Simulation summary

| Compound | Symmetry | Theory | Bulk elastic modulus [GPa] |
|---|---|---|---|
| rhombohedral LaO$_3$Sc | #161 | r²SCAN | 135 |